First-principles data

## NH<sub>2</sub> on the (321) surface of molybdenum precovered with 6.3 bromine atoms per nm², A = 1.11 nm²
rev-vdW-DF2 results
net Bader charge on the adsorbate: -0.43 e
work function change on adsorption: -0.22 eV
highest harmonic wavenumber of the adsorbate: 3409 cm-1

## Ru(hfac)2(CO)2 adsorbed on Ru(0001) precovered with 3.8 CO per nm², 1.59 nm² cell, hfac: hexafluoroacetylacetonate
rev-vdW-DF2 results
net Bader charge on the adsorbate: -1.60 e
work function change on adsorption: -0.20 eV
highest harmonic wavenumber of the adsorbate: 3160 cm-1